Calculated properties

Pb2Sn4Se3Te3 (P2/m, no. 10), -2.4% biaxial strain in the (001) plane / PBEsol / distance from tellurium to the furthest atom in its first coordination sphere: 3.169 Å / strain component in the direction normal to (001): 2.627 %
Pb5Se3Te2 (C2/m, no. 12), -1.6% biaxial strain in the (0001) plane / r²SCAN / distance from tellurium to the furthest atom in its first coordination sphere: 3.228 Å / strain component in the direction normal to (0001): 1.663 %
Cd3SSeTe (Imm2, no. 44), -1% biaxial strain in the (001) plane / PBE / distance from tellurium to the furthest atom in its first coordination sphere: 2.822 Å / strain component in the direction normal to (001): 1.385 %
NbPtSe2Te2 (P2/m, no. 10), at 0.5 GPa / PBE+D3(BJ) / distance from tellurium to the furthest atom in its first coordination sphere: 2.768 Å / relative volume variation: -1.218 %
Sn2Te3S (Cm), +3% biaxial strain in the (010) plane / r2SCAN+D3(BJ) / distance from tellurium to the furthest atom in its first coordination sphere: 3.902 Å / strain component in the direction normal to (010): -2.183 %
Sb4STe5 (Pm, no. 6), -1.5% uniaxial strain along [001] / PBE+D3(BJ) / distance from tellurium to the furthest atom in its first coordination sphere: 3.205 Å
Pb6SeTe5 (C2/m), +1.2% biaxial strain in the (100) plane / PBE / distance from tellurium to the furthest atom in its first coordination sphere: 3.320 Å
MnZn3SeTe3 (Amm2, no. 38), at 4 GPa / PBEsol / distance from tellurium to the furthest atom in its first coordination sphere: 2.627 Å / relative volume variation: -6.399 %
Cd2SeTe (Cm, no. 8), +1% biaxial strain in the (001) plane / PBEsol / distance from tellurium to the furthest atom in its first coordination sphere: 2.834 Å / strain component in the direction normal to (001): -0.852 %
Mo3WTe8 (Imm2, no. 44), +2% biaxial strain in the (010) plane / r2SCAN+rVV10 / distance from tellurium to the furthest atom in its first coordination sphere: 2.742 Å / strain component in the direction normal to (010): -1.029 %
TaW3Se5Te3 (Pm, no. 6), -0.75% uniaxial strain along [100] / PBE+D3(BJ) / distance from tellurium to the furthest atom in its first coordination sphere: 2.772 Å / ⟨ε_⊥⟩: 0.133 %
CdHg2Te3 (Imm2, no. 44), -2% biaxial strain in the (010) plane / PBEsol / distance from tellurium to the furthest atom in its first coordination sphere: 2.809 Å / strain component in the direction normal to (010): 1.953 %
W2TeMoO12 (Pmmm, no. 47), at 4.5 GPa / PBEsol / distance from tellurium to the furthest atom in its first coordination sphere: 1.893 Å / relative volume variation: -1.876 %
WMo3S3Te5 (Pm, no. 6), at 4 GPa / rev-vdW-DF2 / distance from tellurium to the furthest atom in its first coordination sphere: 2.725 Å / relative volume variation: -7.553 %
Cd6Se5Te (Cm, no. 8), -1.6% biaxial strain in the (100) plane / LDA / distance from tellurium to the furthest atom in its first coordination sphere: 2.753 Å / strain component in the direction normal to (100): 1.852 %
SnGe4Te5 (Cm, no. 8), +1.2% biaxial strain in the (001) plane / r²SCAN / distance from tellurium to the furthest atom in its first coordination sphere: 3.403 Å / strain component in the direction normal to (001): -1.417 %
SnGeBi4Te8 (C2/m), -0.75% biaxial strain in the (001) plane / PBE / distance from tellurium to the furthest atom in its first coordination sphere: 3.376 Å
Mg2CdHgTe4 (Cm, no. 8), -1.5% biaxial strain in the (001) plane / PBEsol / distance from tellurium to the furthest atom in its first coordination sphere: 2.822 Å / strain component in the direction normal to (001): 1.828 %